antiparallel bilayer of CdI2-type ZnBr2 on HfSe2 sliding from AbC AcB to AbC BaC stacking, sites lettered from the bottom, anions in capitals, strained to a common lattice
functional: r2SCAN+rVV10
remark: not checked against measurements; rough, as the fitted sliding curve is poor; the shear stress is rough
peak interlayer shear stress (out of AbC AcB stacking): 291 MPa

antiparallel bilayer of H-WTe2 on GaS sliding from AbbA BaB to AbbA CbC stacking, sites lettered from the bottom, anions in capitals, strained to a common lattice
functional: LDA
remark: not checked against measurements
peak interlayer shear stress (out of AbbA BaB stacking): 532 MPa

a bilayer of GaSe-type Ga2SeTe (Te-Ga-Ga-Se from the bottom) on SnSe2 sliding from AbC AbbA to AbC BccB stacking, sites lettered from the bottom, anions in capitals, strained to a common lattice
functional: r2SCAN+rVV10
remark: not checked against measurements; rough, as the gap is nearly or fully closed; the shear stress is rough
peak interlayer shear stress (out of AbC AbbA stacking): 329 MPa